Formula & Symmetry & Functional & Result \\
\hline
monoclinic Rb$_2$RhO$_4$ & C2/m & r2SCAN meta-GGA & 4p orbital population per Rb atom (occupied states) 6.0; centroid of the occupied Rb 4p PDOS (E$_{VBM}$ = 0) -10.37 eV; 4d orbital population per Rh atom (occupied states) 6.5; centroid of the occupied Rh 4d PDOS (E$_{VBM}$ = 0) -5.81 eV; 2p orbital population per O atom (occupied states) 4.8; centroid of the occupied O 2p PDOS (E$_{VBM}$ = 0) -3.53 eV \\
rhombohedral RbBiIn$_2$I$_6$ & R3 & r2SCAN+rVV10 & average Bader volume of Rb 31.5 Å3; average Bader volume of Bi 24.9 Å3; average Bader volume of In 31.1 Å3; average Bader volume of I 54.6 Å3 \\
rhombohedral HfNb$_2$Fe$_9$ & R-3m & r2SCAN meta-GGA & worst-axis ρ$_{0λ}$ 27.2 ×10⁻¹⁶ Ω m²; degree of transport spin polarisation -1 % \\
rhombohedral Y$_3$Rh$_8$Cu & R3m & r2SCAN meta-GGA & shortest Rh–Rh distance 2.59 Å; nearest-neighbour Rh–Cu distance 2.77 Å; nearest-neighbour Y–Rh distance 2.93 Å \\
SrMgZn2F8 & Cmmm & r2SCAN meta-GGA & compression modulus 90 GPa \\
tetragonal Cs$_2$CaYbP$_2$ & P-4m2 & r2SCAN+rVV10 & hyperbolic bandwidth 0.00 eV; average interband dielectric loss factor ε″ over the 800–2500 nm band 2.1 \\
orthorhombic TaP$_3$ & Imm2 & r2SCAN meta-GGA & heat of formation -0.5 eV per atom \\
orthorhombic CePt$_4$P$_2$ & Pnma & r2SCAN meta-GGA & unscreened Drude plasma energy 2.71 eV; smallest principal Drude plasma energy ħω_p 1.22 eV; α$_s$ (opaque sample) 47 %; light transmittance τ$_v$ of a 10 nm layer 27 %; average interband dielectric loss factor ε″ over the 800–2500 nm band 28 \\
ZnGaAlF6 & P312 & r2SCAN meta-GGA & average electron effective mass 0.62 m_0 \\
orthorhombic MnFeB$_2$ & Pmc2$_1$ & r2SCAN meta-GGA & elastic constant C$_{11}$ 495 GPa; elastic constant C$_{12}$ 67.3 GPa; elastic constant C$_{13}$ 126 GPa; elastic constant C$_{22}$ 395 GPa; elastic constant C$_{23}$ 60.6 GPa; elastic constant C$_{33}$ 352 GPa \\
ZnIn2Se2S2 & P1 & r2SCAN+rVV10 & pressure coefficient of the band gap dE_g/dP 26.5 meV/GPa; computed dE_g/d ln V -1.06 eV; computed direct band gap deformation potential ∂E$_g$,dir/∂ln V -1.06 eV; B 39.9 GPa \\
tetragonal La$_3$Mn$_2$N$_6$ & I4/mmm & r2SCAN meta-GGA & colour parameter L* 64; a* value -1; b* (CIELAB color) 0.00; C* value in CIELAB color space 1 \\